Computed values

[DFT-LDA] 10H-ZnS: electron effective mass = 0.15 m₀; vs experiment: ZnS (phase not stated): electron mass = 0.28 m_e (300 K)